DFT results

Lu$_4$NO$_3$ (Pm$\bar{3}$m) was studied in MACE-MPA-0 (machine-learned potential), where its volume per atom equals 12.9 Å3/atom.
Within GAM, ScCo$_2$BSi (I4mm) (remark: doubtful: it includes the strain energy of another functional's geometry) is found to have a ΔH$_f$ of -0.47 eV atom⁻¹.
Within DFT (r2SCAN), BaV2CoO8 (P-3) is found to have a cell length a of 5.369 Å, a lattice parameter c of 7.118 Å, a density ρ of 3.982 g/cm³, an average nearest-neighbor distance of 1.810 Å and a min. internuclear distance of 1.655 Å.
Within hybrid DFT (HSE06), a Ge-for-Al substitution (Ge$_\text{Al}$) in WAlO$_4$ (C2/m) (sublattice concentration 1/6) is found to have an energy of substitution of 4.37 eV.
Within DFT (LDA), a 2D form of AuInTe$_2$ (Pccm) (2L) is found to have an electron affinity (EA) of 3.99 eV.
Within DFT (r2SCAN), a neutral Pd-on-Al antisite defect (Pd$_\text{Al}$) in BaPdZnAl (R3m) (32-atom simulation cell) is found to have an average outward movement of the atoms coordinating the defect site of 0.029 Å and a displacement d$_{max}$ of the most displaced host atom of 0.218 Å.
a Sr$_2$AlGeP(010) slab (P2$_1$/m) (12.7 Å slab) was studied in hybrid DFT (HSE06), where its average nearest-neighbor distance equals 2.604 Å, its slab thickness d between the centres of the outermost atoms equals 10.78 Å and its min. internuclear distance equals 2.272 Å.
a Nb$_5$Ir$_4$Pd(101) slab (P4/mmm) (11.2 Å slab) was studied in PET-OMAD-S (machine-learned potential), where its surface energy γ equals 2.70 J/m2.
a Pt$_3$Ni(110) slab (Pmmm) (4.4 Å slab) was studied in DFT (r2SCAN), where its mean density of states in a window of roughly ±0.2 eV centred on E$_F$ equals 1.126 states/eV per atom and its largest local magnetic moment (spin contribution) equals 1.179 μB.
A neutral N-on-Al antisite (next to 4 P) in Ga2Al2NP3 (P3m1) (32-atom cell) was studied in DFT (LDA), where its cell spin magnetic moment equals 0.000 μB and its largest local magnetic moment (spin contribution) equals 0.000 μB.
A neutral La vacancy in KLaTi2O6 (Imm2) (40-atom cell, from the pure elements) was studied in DFT (r2SCAN), where its defect formation energy equals 12.49 eV.
Within r²SCAN+SOC, an InGa$_4$AsSb$_4$(100) slab (Imm2) (4.3 Å slab) (remark: doubtful: it includes the strain energy of another functional's geometry) is found to have a surface energy γ of 0.45 J/m2.
a MgNi$_6$Ga$_8$(10$\bar{1}$1) slab (R$\bar{3}$) (11.2 Å slab) was studied in r²SCAN+rVV10, where its mean density of states in a window of roughly ±0.2 eV centred on E$_F$ equals 0.351 states/eV per atom.
Within PET-OMat-S (machine-learned potential), BaCuGa$_3$ (I4mm) is found to have a bulk modulus B of 50 GPa.
The (100) surface of ZrTiO4 (P-421m) (7.1 Å film) was studied in hybrid DFT (HSE06) (remark: doubtful: it includes the strain energy of another functional's geometry), where its surface energy γ equals 1.01 J/m2.
YLu$_3$Ni$_{16}$Cd$_4$ (P$\bar{4}$3m) was studied in MACE-MPA-0 (machine-learned potential), where its volume per atom equals 14.3 Å3/atom.
Within DFT (r2SCAN), a S-for-I substitution (S$_\text{I}$) (next to 3 Cs, 1 In and 2 Rb) in Cs$_2$RbInI$_4$ (P2/m) (sublattice concentration 1/16) is found to have a cell spin magnetic moment of 1 μB and a largest local magnetic moment (spin contribution) of 0.203 μB.
Fe substituting for Pd (site 2 of 2) in Pd2Al (Pnma) (1 in 16) was studied in vdW-DF2 (remark: doubtful: it includes the strain energy of another functional's geometry), where its energy of substitution equals 1.23 eV.
A (110) film of Al2PAs (about 8 Å thick, with Sb for the outermost As) was studied in DFT-PBEsol, where its ionization potential (IP) equals 5.34 eV.
Within hybrid DFT (HSE06), a neutral Sc-on-Ga antisite in Y2ScGaN4 (C2/m) (32-atom cell, from the pure elements) (remark: doubtful: it includes the strain energy of another functional's geometry) is found to have a defect formation energy of -4.33 eV.
Within HSE06+D3(BJ), neutral interstitial F (F_i) in SnTiHfS6 (Cm) (27-atom supercell, elemental reference states) (remark: doubtful: it includes the strain energy of another functional's geometry) is found to have a defect formation energy of -1.70 eV.
Pb substituting for As (site 2 of 2) in Nb4AsP3 (Pm) (1 in 4) was studied in DFT-PBEsol, where its energy of substitution equals 3.45 eV.
Fe$_5$Co$_4$Si$_3$ (Imm2) was studied in DFT-PBEsol, where its calculated VBM–CBM gap equals 0.00 eV.
CsCuAs (P$\bar{1}$) was studied in DFT (r2SCAN), where its cell length a equals 4.168 Å, its unit-cell edge length b equals 6.751 Å, its lattice parameter c equals 7.343 Å, its density ρ equals 4.780 g/cm³, its average nearest-neighbor distance equals 2.727 Å and its avg. distance from Cu to its 5 NNs equals 2.413 Å.